Computed values

Task: estimate the HSE06 result for N on O's site near the interface of amorphous Al2O3 on bixbyite In2O3(001) (7.2 Å into the bixbyite In2O3 from interface 1) (remark: one site in one model; the defect moves or rebonds away from this site; an unsure charge correction; this method missed its lab check).
Answer: +5/+4 transition level above the VBM of bixbyite In2O3 0.70 eV and +4/+2 transition level above the VBM of bixbyite In2O3 1.45 eV